Relaxed structures from a DFT study of Cu(CH3NC(CH2)NCH3) adsorbed on Al/Cu-terminated θ-CuAl2(101)

They can include metastable forms and reference structures, such as a clean host or a free molecule. Learned potentials proposed many of the starting structures, and made any amorphous part.

A slab (Al48C4Cu25H8N2), relaxed in rev-vdW-DF2 with the first 30 atoms held:
87
Lattice="12.0884 0 0 -3.0221 11.6434 0 0 0 22.5" pbc="T T F"
Al 3.979 2.763 6
Al 10.023 2.763 6
Al 0.957 6.644 6
Al 7.001 6.644 6
Al -2.065 10.525 6
Al 3.979 10.525 6
Cu 0 1.254 6.348
Cu 6.044 1.254 6.348
Cu 3.022 5.135 6.348
Cu 9.066 5.135 6.348
Cu 0 9.016 6.348
Cu 6.044 9.016 6.348
Al 0.957 3.626 6.696
Al 7.001 3.626 6.696
Al 3.979 7.507 6.696
Al 10.023 7.507 6.696
Al 0.957 11.388 6.696
Al 7.001 11.388 6.696
Al 2.065 1.235 7.896
Al 8.11 1.235 7.896
Al -0.957 5.116 7.896
Al 5.088 5.116 7.896
Al 2.065 8.997 7.896
Al 8.11 8.997 7.896
Cu 3.022 3.607 8.244
Cu 9.066 3.607 8.244
Cu 0 7.488 8.244
Cu 6.044 7.488 8.244
Cu 3.022 11.369 8.244
Cu 9.066 11.369 8.244
Al 5.075 2.081 8.581
Al 11.113 2.087 8.582
Al 2.04 5.969 8.587
Al 8.118 5.979 8.597
Al -0.991 9.83 8.606
Al 5.081 9.845 8.621
Al 7.008 3.571 9.736
Al 0.96 11.343 9.748
Al 7.03 11.341 9.743
Al 0.974 3.558 9.758
Al 3.981 7.442 9.751
Al 10.061 7.461 9.834
Cu 3.028 2.049 10.135
Cu 9.043 2.035 10.125
Cu -0.014 5.933 10.148
Cu 6.037 5.931 10.146
Cu 2.994 9.799 10.141
Cu 9.082 9.799 10.244
Al 1.048 0.487 10.377
Al 10.04 4.322 10.427
Al 6.974 0.51 10.477
Al 3.984 4.388 10.492
Al 7.059 8.235 10.555
Al 0.827 8.337 10.589
Al 8.043 5.786 11.635
Al 2.018 5.897 11.613
Al 5.037 2.008 11.664
Al 11.061 2.002 11.664
Al 5.048 9.768 11.666
Cu 9.019 0.433 11.968
Cu 0.055 4.273 11.999
Cu 6.035 4.296 12.024
Cu 3.023 8.199 12.018
Al -1.052 9.867 11.968
Cu 3.074 0.475 12.089
Cu 9.117 8.064 12.138
Al 7.707 2.534 12.323
Al 1.738 2.573 12.335
Al -1.509 6.076 12.328
Al 4.662 6.397 12.33
Al 1.742 10.372 12.311
Al 7.708 10.35 12.32
Cu 0.618 0.419 12.754
H -0.036 7.853 13.548
N -1.744 9.098 13.64
N 8.65 10.744 13.971
C -0.71 8.288 14.305
H 10.186 0.532 14.395
C 9.539 9.804 14.566
H -1.142 7.466 14.901
C 7.829 11.495 14.945
H -0.089 8.919 14.966
H 7.205 10.815 15.548
H 11.488 0.449 15.616
C -2.478 9.62 15.906
H -1.801 8.902 16.352
H 8.987 10.181 16.592

A slab (Al48C4Cu25H8N2), relaxed in rev-vdW-DF2 with the first 30 atoms held:
87
Lattice="12.0884 0 0 -3.0221 11.6434 0 0 0 22.5" pbc="T T F"
Al 3.979 2.763 6
Al 10.023 2.763 6
Al 0.957 6.644 6
Al 7.001 6.644 6
Al -2.065 10.525 6
Al 3.979 10.525 6
Cu 0 1.254 6.348
Cu 6.044 1.254 6.348
Cu 3.022 5.135 6.348
Cu 9.066 5.135 6.348
Cu 0 9.016 6.348
Cu 6.044 9.016 6.348
Al 0.957 3.626 6.696
Al 7.001 3.626 6.696
Al 3.979 7.507 6.696
Al 10.023 7.507 6.696
Al 0.957 11.388 6.696
Al 7.001 11.388 6.696
Al 2.065 1.235 7.896
Al 8.11 1.235 7.896
Al -0.957 5.116 7.896
Al 5.088 5.116 7.896
Al 2.065 8.997 7.896
Al 8.11 8.997 7.896
Cu 3.022 3.607 8.244
Cu 9.066 3.607 8.244
Cu 0 7.488 8.244
Cu 6.044 7.488 8.244
Cu 3.022 11.369 8.244
Cu 9.066 11.369 8.244
Al 5.082 2.087 8.586
Al 11.13 2.09 8.592
Al 2.044 5.962 8.595
Al 8.098 5.969 8.585
Al -1.004 9.825 8.598
Al 5.075 9.845 8.614
Al 0.958 11.327 9.729
Al 7.006 11.35 9.733
Al 0.968 3.564 9.766
Al 7.027 3.565 9.757
Al 3.976 7.446 9.759
Al 10.014 7.458 9.798
Cu 3.028 2.066 10.129
Cu -0.025 5.938 10.144
Cu 6.014 5.925 10.147
Cu 2.974 9.801 10.142
Cu 9.086 2.035 10.153
Cu 9.079 9.822 10.265
Al 1.076 0.458 10.38
Al 6.998 0.525 10.476
Al 10.07 4.349 10.485
Al 3.974 4.384 10.491
Al 7.013 8.263 10.467
Al 0.839 8.309 10.576
Al 5.057 2.019 11.644
Al 8.072 5.796 11.585
Al 1.992 5.883 11.632
Al 5.023 9.795 11.622
Al 11.028 1.984 11.828
Cu 9.007 0.448 12.034
Cu 3.094 0.473 11.997
Cu 0.019 4.288 12.023
Cu 6.052 4.312 12.031
Cu 3.025 8.191 12.023
Cu 9.044 8.069 12.067
Al -1.109 9.794 12.177
Al 1.687 2.542 12.335
Al 4.595 6.333 12.337
Al 1.677 10.306 12.304
Al 7.718 2.557 12.357
Al -1.342 6.347 12.363
Al 7.666 10.374 12.35
Cu 0.565 0.308 12.758
H 6.42 8.055 13.603
N 8.222 9.127 13.719
N -1.847 10.359 13.976
C 7.17 8.325 14.359
H -0.157 11.539 14.434
C 9.245 9.555 14.6
H 7.581 7.393 14.78
C -0.865 10.882 14.95
H 6.662 8.89 15.159
H -0.294 10.061 15.418
H -1.37 11.462 15.738
C 9.272 9.213 15.911
H 8.502 8.587 16.347
H -2.024 9.536 16.575

A slab (Al48C4Cu25H8N2), relaxed in rev-vdW-DF2 with the first 30 atoms held:
87
Lattice="12.0884 0 0 -3.0221 11.6434 0 0 0 22.5" pbc="T T F"
Al 3.979 2.763 6
Al 10.023 2.763 6
Al 0.957 6.644 6
Al 7.001 6.644 6
Al -2.065 10.525 6
Al 3.979 10.525 6
Cu 0 1.254 6.348
Cu 6.044 1.254 6.348
Cu 3.022 5.135 6.348
Cu 9.066 5.135 6.348
Cu 0 9.016 6.348
Cu 6.044 9.016 6.348
Al 0.957 3.626 6.696
Al 7.001 3.626 6.696
Al 3.979 7.507 6.696
Al 10.023 7.507 6.696
Al 0.957 11.388 6.696
Al 7.001 11.388 6.696
Al 2.065 1.235 7.896
Al 8.11 1.235 7.896
Al -0.957 5.116 7.896
Al 5.088 5.116 7.896
Al 2.065 8.997 7.896
Al 8.11 8.997 7.896
Cu 3.022 3.607 8.244
Cu 9.066 3.607 8.244
Cu 0 7.488 8.244
Cu 6.044 7.488 8.244
Cu 3.022 11.369 8.244
Cu 9.066 11.369 8.244
Al 5.069 2.076 8.584
Al 11.124 2.092 8.587
Al 2.045 5.96 8.594
Al 8.111 5.979 8.583
Al -1.012 9.815 8.622
Al 5.088 9.845 8.631
Al 7.003 3.576 9.729
Al 0.957 11.335 9.747
Al 7.027 11.362 9.729
Al 0.978 3.553 9.769
Al 3.975 7.444 9.757
Al 10.02 7.472 9.841
Cu 9.05 2.04 10.121
Cu 3.028 2.059 10.135
Cu -0.014 5.934 10.132
Cu 6.012 5.924 10.136
Cu 2.987 9.793 10.125
Cu 9.099 9.791 10.335
Al 1.082 0.463 10.373
Al 10.091 4.303 10.443
Al 6.964 0.529 10.466
Al 3.962 4.399 10.498
Al 6.994 8.253 10.511
Al 0.832 8.332 10.627
Al 8.052 5.716 11.564
Al 2.003 5.901 11.628
Al 5.041 2.031 11.662
Al 11.04 1.971 11.734
Al 4.991 9.797 11.7
Cu 8.96 0.479 11.989
Cu 0.045 4.269 12.011
Cu 6.018 4.308 12.027
Cu 3.023 8.203 12.033
Cu 3.109 0.497 12.076
Al -0.915 9.85 12.135
Cu 8.906 7.994 12.168
Al 7.721 2.59 12.333
Al -1.427 6.212 12.268
Al 4.652 6.397 12.339
Al 1.842 10.442 12.3
Al 7.607 10.414 12.274
Al 1.699 2.536 12.352
Cu 0.635 0.326 12.718
N 8.672 10.585 13.841
N -1.342 9.438 13.997
C 9.39 9.358 14.11
H -0.652 7.422 14.358
C 8.65 8.21 14.393
H 7.584 8.305 14.611
H 0.517 8.732 14.643
C -0.547 8.466 14.733
H 10.625 0.463 14.834
H 9.138 7.321 14.79
C 8.182 11.209 15.094
H 7.529 10.52 15.655
H 9.029 11.502 15.734
H -0.833 8.467 15.798

A slab (Al48C4Cu25H8N2), relaxed in rev-vdW-DF2 with the first 30 atoms held:
87
Lattice="12.0884 0 0 -3.0221 11.6434 0 0 0 22.5" pbc="T T F"
Al 3.979 2.763 6
Al 10.023 2.763 6
Al 0.957 6.644 6
Al 7.001 6.644 6
Al -2.065 10.525 6
Al 3.979 10.525 6
Cu 0 1.254 6.348
Cu 6.044 1.254 6.348
Cu 3.022 5.135 6.348
Cu 9.066 5.135 6.348
Cu 0 9.016 6.348
Cu 6.044 9.016 6.348
Al 0.957 3.626 6.696
Al 7.001 3.626 6.696
Al 3.979 7.507 6.696
Al 10.023 7.507 6.696
Al 0.957 11.388 6.696
Al 7.001 11.388 6.696
Al 2.065 1.235 7.896
Al 8.11 1.235 7.896
Al -0.957 5.116 7.896
Al 5.088 5.116 7.896
Al 2.065 8.997 7.896
Al 8.11 8.997 7.896
Cu 3.022 3.607 8.244
Cu 9.066 3.607 8.244
Cu 0 7.488 8.244
Cu 6.044 7.488 8.244
Cu 3.022 11.369 8.244
Cu 9.066 11.369 8.244
Al 5.076 2.083 8.589
Al 11.109 2.085 8.589
Al 2.05 5.955 8.588
Al 8.117 5.984 8.591
Al -1.006 9.832 8.61
Al 5.101 9.851 8.622
Al 7.017 3.582 9.75
Al 0.983 3.551 9.777
Al 3.991 7.437 9.753
Al 10.028 7.48 9.835
Al 0.971 11.329 9.769
Al 7.023 11.341 9.823
Cu 9.049 2.041 10.14
Cu -0.013 5.91 10.141
Cu 6.037 5.941 10.15
Cu 3.012 9.799 10.135
Cu 3.041 2.057 10.151
Al 1.032 0.578 10.294
Cu 9.03 9.863 10.28
Al 6.98 0.519 10.481
Al 10.081 4.34 10.481
Al 3.982 4.387 10.494
Al 0.988 8.228 10.512
Al 7.027 8.294 10.506
Al 8.113 5.838 11.548
Al -0.924 9.75 11.631
Al 11.055 1.948 11.688
Al 5.043 2.022 11.666
Al 2.005 5.862 11.652
Al 5.021 9.774 11.666
Cu 8.974 0.464 12.022
Cu 0.045 4.256 12.034
Cu 6.065 4.326 12.022
Cu 3.05 8.178 12.031
Cu 3.107 0.428 12.071
Cu 9.144 8.165 12.13
Al 4.627 6.348 12.335
Al 1.645 2.437 12.371
Al 7.694 2.552 12.353
Al -1.337 6.312 12.369
Al 1.731 10.284 12.352
Cu 0.662 0.017 12.544
Al 7.461 10.393 12.798
H 6.78 7.305 13.796
N 8.171 8.882 13.809
N 8.688 11.074 14.167
C 7.489 7.779 14.492
H 11.234 1.413 14.662
C 8.882 9.767 14.682
H 8.196 7 14.826
C 11.67 0.524 15.141
H 6.928 8.147 15.369
H 0.587 0.794 15.506
C 9.488 9.438 15.837
H 11.045 0.242 16.005
H 9.523 8.406 16.179
H -2.121 10.196 16.452

A slab (Al48C4Cu25H8N2), relaxed in rev-vdW-DF2 with the first 30 atoms held:
87
Lattice="12.0884 0 0 -3.0221 11.6434 0 0 0 22.5" pbc="T T F"
Al 3.979 2.763 6
Al 10.023 2.763 6
Al 0.957 6.644 6
Al 7.001 6.644 6
Al -2.065 10.525 6
Al 3.979 10.525 6
Cu 0 1.254 6.348
Cu 6.044 1.254 6.348
Cu 3.022 5.135 6.348
Cu 9.066 5.135 6.348
Cu 0 9.016 6.348
Cu 6.044 9.016 6.348
Al 0.957 3.626 6.696
Al 7.001 3.626 6.696
Al 3.979 7.507 6.696
Al 10.023 7.507 6.696
Al 0.957 11.388 6.696
Al 7.001 11.388 6.696
Al 2.065 1.235 7.896
Al 8.11 1.235 7.896
Al -0.957 5.116 7.896
Al 5.088 5.116 7.896
Al 2.065 8.997 7.896
Al 8.11 8.997 7.896
Cu 3.022 3.607 8.244
Cu 9.066 3.607 8.244
Cu 0 7.488 8.244
Cu 6.044 7.488 8.244
Cu 3.022 11.369 8.244
Cu 9.066 11.369 8.244
Al 5.091 2.091 8.609
Al 11.089 2.068 8.598
Al 2.047 5.964 8.6
Al 8.071 5.96 8.588
Al -0.972 9.855 8.582
Al 5.081 9.857 8.589
Al 0.94 3.559 9.749
Al 3.971 7.477 9.748
Al 10.025 7.469 9.723
Al 0.983 11.311 9.749
Al 7.052 3.593 9.771
Al 7.003 11.324 9.812
Cu 2.981 2.036 10.133
Cu -0.036 5.918 10.124
Cu 9.062 9.844 10.138
Cu 9.033 2.059 10.204
Cu 6.02 5.998 10.243
Cu 3.045 9.78 10.176
Al 3.818 4.473 10.415
Al 7.083 8.304 10.351
Al 7.072 0.429 10.501
Al 0.934 0.514 10.494
Al 0.966 8.275 10.488
Al 9.957 4.411 10.586
Al 5.027 1.831 11.546
Al -0.986 9.785 11.633
Al 11.063 2.004 11.669
Al 1.937 5.94 11.736
Cu 5.808 4.141 11.764
Al 8.087 5.954 11.777
Al 4.996 9.711 11.86
Cu 3.004 0.422 12.024
Cu 0.002 4.316 12.033
Cu 9.145 8.268 12.008
Cu 9.055 0.425 12.082
Cu 2.978 8.191 12.083
Al 1.6 2.479 12.324
Al -1.23 6.533 12.271
Al 4.588 6.382 12.444
Al 7.667 10.247 12.405
Al 1.673 10.324 12.356
Al 7.611 2.515 12.455
Cu 6.61 7.869 12.691
N 5.276 5.023 13.737
N 7.382 6.076 13.658
C 6.617 4.934 13.972
H 4.573 3.044 14.237
H 3.346 4.323 14.161
C 7.276 3.704 14.365
C 4.381 4.105 14.459
H 8.743 7.414 14.545
H 8.273 3.822 14.796
C 8.306 6.432 14.765
H 6.67 2.988 14.928
H 9.137 5.716 14.878
H 4.478 4.272 15.545
H 7.749 6.491 15.714
